First-principles data

PBEsol on HSE06 geometries predicts that Ir_Zr in monoclinic ZrO2 (charge +1, spin 1, about C1 symmetry, nucleus: Zr with 7 O at 2.02 to 2.37 Å, 3.43 Å from the atom with the most spin) (remark: hardly checked against measurements for such a metal; the ground state is unsure; the isotropic part is numerically unsure by about 3 MHz; the isotropic part lacks core polarization) has an isotropic hyperfine parameter a for zirconium-91 of -6.03 MHz.